Calculated properties

## NaAlSe$_2$ (sodium aluminum selenide) [I$\bar{4}$2d, #122]
GW (G0W0@HSE06) results
calculated VBM–CBM gap: 4.49 eV

## InGaZnO$_4$ (indium gallium zinc oxide) [R3m, #160], +3% shear strain between [11-20] and [1-100]
GGA-PBEsol results
electron effective mass m*: 0.19 m0
measured: unstrained InGaZnO4 (amorphous): electron mass = 0.34 m_e

## SbAlCl$_6$ [C2/m, #12], +1% biaxial strain in the (010) plane, other dimensions held
CHGNet 0.3.0+D3(BJ) (machine-learned potential) results
energy relative to the unstrained structure: 0.443 meV atom⁻¹
mean biaxial stress (tension positive): 0.256 GPa

## MgZn$_2$HgSe$_4$ (magnesium zinc mercury selenide) [I$\bar{4}$, #82]
HSE06 hybrid DFT results
calculated smallest direct gap: 1.874 eV

## Pd6AuCu2Sn3 [Pmmm], -1.5% biaxial strain in the (010) plane
BEEF-vdW results
near-Fermi-level density of states (DOS, window half-width ≈ 0.4 eV): 0.476 states/eV per atom
energy relative to the unstrained structure: 2.991 meV atom⁻¹
mean biaxial stress (tension positive): -1.754 GPa

## Pb$_5$SnS$_6$ (lead tin sulfide) [P2/m, #10], at 4.5 GPa
HSE06 hybrid DFT results
calculated VBM–CBM gap: 0.16 eV

## Rb$_2$LiAuH$_6$ (rubidium lithium gold hydride) [I4/mmm, #139], +1% uniaxial strain along [100], other dimensions held
TASK results
calculated smallest direct gap: 3.834 eV

## In$_4$AuIrCaSr [P1, #1], -1% biaxial strain in the (001) plane
r2SCAN meta-GGA results
near-Fermi-level density of states (DOS, window half-width ≈ 0.4 eV): 0.430 states/eV per atom
energy relative to the unstrained structure: 1.385 meV atom⁻¹
mean biaxial stress (tension positive): -0.927 GPa

## Nb4PbC2 [R-3m]
r2SCAN meta-GGA results
formation energy: -0.44 eV/atom

## Rb$_2$GeBr$_2$I$_2$ [I4/mmm, #139], +1% biaxial strain in the (001) plane
GGA-PBEsol results
electron effective mass m*: 0.18 m0

## InYC$_3$N$_6$ [Cm, #8]
DD-PBE0 results
calculated VBM–CBM gap: 3.23 eV

## Rh$_7$Al intermetallic [Fm$\bar{3}$m, #225], -0.75% biaxial strain in the (001) plane
PET-MAD-S 1.6 (machine-learned potential) results
atomic volume: 13.5 Å³/atom